Q: What does r2SCAN+rVV10 give for Ir_4/β-Si3N4(0001) (bare surface) (minimum-energy piled-up or vertical arrangement) (remark: its magnetic state differs between methods; the surface is metastable, as it has a lower form)?
A: The shortest Ir-Ir distance in the cluster is 2.45 Å, the shortest bond length to surface N is 1.98 Å, the total Bader charge of the cluster is -0.61 e, the total Hirshfeld spin moment of the cluster is 5.3 μB and the cluster–substrate binding energy excluding the relaxation of the detached cluster (positive = bound) is 13.45 eV.